Computed values

We ran DFT (LDA) on Cu12InGaSn2 in P-6m2 (remark: doubtful: it includes the strain energy of another functional's geometry) and found that its Cu6InSn–Cu6GaSn mixing energy (P-6m2 endmembers as reference) is 2.369 meV per atom.